DFT-r2SCAN gives triclinic KNiRuF6 (P1, No. 1) a transport spin polarization for the optimal current direction of 0.0 %, a largest altermagnetic band splitting of 0.00 eV, a mean altermagnetic band splitting of 0.000 eV and an energy gain of the most stable altermagnetic configuration over the lowest non-altermagnetic one of -4.3 meV per magnetic atom.
DFT-r2SCAN gives cubic Sr2VMoO6 (Fm-3m, No. 225) a V/N of 12.0 A^3/atom.
DFT-r2SCAN gives Ba3CdAl2Si3 (P-62m) a maximum magnetic moment on an individual atom of 0.04 μ_B, a saturation magnetisation μ_0M_s of 0.03 T, an unsigned degree of spin polarisation at E_F of 19 % and a min(E_non-FM) − E_FM of 20 meV per magnetic atom.
DFT-HSE06 predicts that cubic Rb2SeBr6 (Fm-3m, No. 225) has a theoretical direct gap E_g^dir of 2.68 eV.